Task: estimate the ωB97M-V//ωB97X-D3(BJ) result for the Cu⁺ + PH3 + 2e⁻ product channel in the electron ionization of gas-phase Cu(PH3) (remark: not checked against measurements).
Answer: thermodynamic threshold (T = 0 K) 8.11 eV

Q: What does r2SCAN ΔSCF give for an O atom (neighbours In at 2.15 Å (which has 6 O), In at 2.18 Å (5 O), In at 2.21 Å (5 O), In at 2.26 Å (5 O), Zn at 2.47 Å (4 O); 2.55 Å from the defect) at interstitial H (charge -1; as H on metal; nearest metals Zn at 1.7 Å, In at 1.9 Å, Zn at 2.9 Å, In at 2.9 Å and In at 3.4 Å) in amorphous InGaZnO4 of low density (5.53 g/cm³) (remark: not checked against measurements; a learned potential made the glass; usually not the lowest form at this charge; without the cell's charged background, about 0.2 eV higher per unit of positive charge)?
A: The O 1s core-level shift (CLS) from the mean O binding energy in the pristine film is -1.10 eV.

Task: estimate the HSE06 on r2SCAN+rVV10 geometries result for antipolar orthorhombic Pbca HfO2 with a strontium cation fraction of 3.12% and a compensating oxygen-vacancy concentration of 1.56% of O sites (clamped to the polar phase's (111) plane at 0% biaxial strain, in its own lowest orientation, one quasi-random Hf31SrO63 cell) (remark: not checked against measurements).
Answer: computed E_gap (counting any defect levels) 5.91 eV

Task: estimate the r2SCAN+rVV10//rev-vdW-DF2 result for the CHC/NiSi(111) adsorption system (Ni/Si-terminated, precovered with 10.4 Si atoms nm⁻²) (1.16 nm² cell) (remark: the same calculation in rev-vdW-DF2 missed its lab check on clean surfaces).
Answer: reaction energy of formation from gaseous CH4 and gaseous H2 2.95 eV and ΔE_ads relative to the clean surface (positive = weaker adsorption) -0.27 eV

Q: What does HSE06 on r2SCAN geometries give for an O atom (bonded to 3 In; 3.22 Å from the defect) at interstitial H (charge -1; as a hydroxyl; nearest metals In at 2.4 Å, In at 2.5 Å, In at 2.6 Å, Ga at 2.9 Å and In at 2.9 Å) in indium gallium oxide (amorphous, 3 In per 1 Ga) (remark: such values missed their lab check; a learned potential made the glass; it may ionize in a larger cell; metals trap two of the electrons, and in HSE06 such forms are almost never as stable as charge +1)?
A: The NQCC C_Q for ¹⁷O is 5.29 MHz.

Q: What does CCSD(T) with measured sublimation enthalpies and rev-vdW-DF2's formation energy of the solid give for the reaction Ti(C6H6)2(g) + 9/2 [AlH(CH3)2]2(g) → Al3Ti(s) + 6 Al(CH3)3(g) + 2 C6H6(g) + 9/2 H2(g)?
A: The ΔrH(298 K) is 1.43 eV.

Task: estimate the harmonic transition-state theory on r2SCAN+rVV10//rev-vdW-DF2 result for *CHCHCHC → *CCHCHC + *H on the Al/Ir-terminated IrAl(110) facet (remark: the same calculation in rev-vdW-DF2 missed its lab check on barriers).
Answer: log₁₀ of the forward rate constant kf (s⁻¹) at 200 °C 11.2, log₁₀ of the forward rate constant kf (s⁻¹) at 300 °C 11.5, log₁₀ of the forward rate constant kf (s⁻¹) at 400 °C 11.7 and 300 °C reverse rate constant per site at unit coverages, log10(k/s⁻¹) 6.9

Q: What does PBE0-D3(BJ) give for the gas-phase reaction TiMe4 + HF → TiMe3F + CH4?
A: The size of the imaginary frequency along the reaction coordinate at the transition state is 93 cm⁻¹, the length of the F-H bond being cleaved at the first-order saddle point is 0.997 Å, the length of the Ti-C bond being cleaved at the first-order saddle point is 2.190 Å, the forming C-H bond length in the transition state is 1.650 Å and the forming Ti-F bond length in the transition state is 2.310 Å.

Task: estimate the RPBE on rescaled r2SCAN geometries result for a free-standing 0.43 nm thick (100) film of cubic Mo3Si in #223 (3 atomic layers, both faces Mo/Si-terminated, 300 K, current along the more conductive in-plane <100> axis) (remark: not checked against measurements).
Answer: ballistic-limit G/W 5.18 G₀/nm, ballistic conductance per unit area 0.931 ×10¹⁵ S/m², (G_bal/A)/(G_bal/A)_bulk 1.16, σ/σ_bulk (same constant τ) 0.923 and majority-spin fraction of the ballistic conductance 44 %

Q: What does r²SCAN give for LiCu2Si in Fm-3m (remark: not checked against measurements)?
A: The total Fermi surface area, summed over both spins is 33.5 Å⁻², the average carrier speed at the Fermi level is 11.2 ×10⁵ m/s and the DOS at EF is 0.216 states/(eV atom).

Task: estimate the ωB97M-V//PBE0-D3(BJ) result for the gas-phase reaction AlCl2(NHtBu) → AlCl2(NH2) + Me2C=CH2 (remark: not checked against measurements).
Answer: reaction enthalpy change, ΔH_rxn (298 K) 58.4 kJ/mol, Gibbs free energy change of the reaction at 298 K and 1 bar 4 kJ/mol, Gibbs free energy change of the reaction at 500 K and 1 bar -35 kJ/mol and Gibbs free energy change of the reaction at 700 K and 1 bar -74 kJ/mol

Q: What does LDA on r2SCAN+rVV10 geometries give for (0001)-oriented wurtzite AlN between short-circuited (110)-oriented MoSi2 electrodes (8 cation planes thick, tetragonal MoSi2 strained to fit the film, abrupt single-domain model, polarized from bottom to top, with one N moved from the film's outermost layer into the electrode at the bottom interface, one per 75 Å², neutral cell) (remark: not checked against measurements; an electrode reconstructed)?
A: The energy change on moving that nitrogen atom into the electrode is 3.19 eV.

Q: What does r2SCAN+rVV10 give for a Si atom (bonded to 2 Cl, and to 2 Ni of the surface) of intact adsorbed SiCl2 on pristine NiAl(110) (coverage 1.08 per nm²)?
A: The length of the Si–Cl bond is 2.09 Å, the interatomic distance of the Si-Ni bond (adsorbate to substrate) is 2.24 Å and the z − z(top heavy atom of the adsorbate-free surface) is 1.7 Å.

Task: estimate the r2SCAN+rVV10 result for Zn_Ge in free-standing puckered monolayer GeSe (remark: an unsure charge correction; such values missed their lab check).
Answer: E(1-/2-) - E_VBM 1.80 eV, E_CBM - E(1-/2-) -0.20 eV and position of the -1/-2 defect transition level relative to E_vac -3.18 eV

Q: What does transition-state theory on r2SCAN+rVV10 give for the reaction [C5H7O2]* + Ru(chd)(CO)3 → [C5H7O2]Ru(chd)(CO)2* + CO (Ru(chd)(CO)3 = tricarbonyl(1,3-cyclohexadiene)ruthenium) at a full inhibitor layer of acetylacetone (enol) (bound by Hacac → C5H7O2* + ½ H2; 3.4 per nm²) on pristine TiN(100) (1.78 nm² cell, gas at 10 Pa) (remark: not checked against measurements; a structure isn't fully relaxed; from a constrained structure, not a true saddle; its electronic state is in doubt; with estimated vibrations)?
A: The log10 of the first-order pre-exponential factor for reaction of the adsorbed species in s⁻¹ at 250 °C is 11.3 and the log10(k/s⁻¹) from the adsorbed state at 250 °C is -42.0.

Q: What does r2SCAN+rVV10 give for the reaction Si-O + NH3 → Si-NH2 + H-O of one molecule with one Si-O bond in amorphous MgSiO3 (at one 1.61 Å bond picked as typical, with the attacked Si bonded to 4 O, and the leaving O to 1 Si and 3 Mg at angles of 82°, 99° and 113° to the bond, at the transition state) (remark: a learned potential made the glass; other bonds change too; the attacked bond doesn't fully break)?
A: The atoms-in-molecules (AIM) charge on the Si undergoing attack is 3.20 e, the q_Bader(leaving O) is -1.53 e, the Bader charge of the nitrogen from the molecule is -1.57 e and the AIM charge on the hydrogen atom being transferred is 0.56 e.

Task: estimate the PBEsol result for the band of the bend of OH bonded to two In (one mode per cell) at the reacting site before the step O-H* + SiMe3(NMe2) → O-SiMe3* + HNMe2 on hydroxylated (111) facet of bixbyite-structured In2O3 with 3.4 bridged OH groups/nm² (1.8 nm² cell) (remark: not checked against measurements; rough, from few k-points).
Answer: IR intensity per cell summed over both in-plane directions 73 km/mol

Q: What does PBEsol ΔSCF on r2SCAN+rVV10 geometries give for a surface Ta atom (bonded to 5 N, and to C of the adsorbate; 0.5 Å below the adsorbate-free surface's top heavy atom) beside reacted CF4 (split into CF2 (on Ta) and 2 × F (on Ta)) on bare cubic TaN(100), distorted (coverage 0.65 per nm²) (remark: its lab check passed, but had no case like this; the thin slab distorts; the surface is metastable, as it has a lower form; the slab is probably too thin, so it may be 0.4 eV off; its calibration, in a metal, may not carry over; other products may be lower)?
A: The Ta 4f7/2 core-level binding energy relative to EF (calibrated against one experimental peak) is 23.29 eV.

Task: estimate the r2SCAN-D4//ωB97X-D3(BJ) result for the TaI + I⁻ channel of DEA to gaseous TaI2 (remark: not checked against measurements; a ground state's spin is unsure).
Answer: thermodynamic threshold (T = 0 K) 0.95 eV

Task: estimate the PBEsol result for wurtzite GaN alloyed with Ca and Hf at 12.5% and 12.5% of the cation sites, respectively (stress-free, one quasi-random Ga36Ca6Hf6N48 cell, lowest unconstrained path found for polarization reversal in 48 formula units) (remark: not checked against measurements).
Answer: switching barrier Eb 69.1 meV per formula unit

Task: estimate the ωB97M-V//ωB97X-D3(BJ) result for the gas-phase ion-pair formation e⁻ + AlCl(NEtMe) → AlCl⁻ + NEtMe⁺ (rearranged) + e⁻ (remark: not checked against measurements).
Answer: thermodynamic threshold (T = 0 K) 6.84 eV

Q: What does ωB97M-V//ωB97X-D3(BJ) give for the reactant complex of the gas-phase abstraction BBr3 + SiH3 → BBr2 + SiH3Br (doublet) (remark: not checked against measurements)?
A: The H_rel (298 K, separated reactants as zero) is -48.3 kJ/mol.

Q: What does r2SCAN+rVV10 give for one NH3 molecule in hydrogenated amorphous SiCN with 21 atomic percent hydrogen (simulated as Si46N32C26H28) (at one cell's bottleneck, in a ring of 7 Si, 5 C and 2 N atoms, centred 1.05 Å from the nearest atom of the undisturbed glass, closest contact H to H 1.61 Å) (remark: the glass is a bond-switching model; for the intact gas, which may also react with the glass; one of the path's saddles is unconfirmed, so the barrier may be too low; a lower path may be missing)?
A: The hopping distance for the barrier crossing is 2.5 Å, the maximum net displacement of a glass atom in the jump over the barrier is 2.5 Å, the single-hop migration barrier from the shallower site (coarser settings) is 0.58 eV and the single-jump Ea from the more stable side (coarser settings) is 1.51 eV.

Q: What does rev-vdW-DF2 with HSE06 band edges give for a platinum-for-boron substitution in hexagonal BN (with the pure elements as reservoirs) (remark: not converged with the cell's size; not checked against measurements)?
A: The defect formation enthalpy with the Fermi energy at midgap is 8.94 eV and the lowest-formation-energy charge state at midgap is 0.00 e.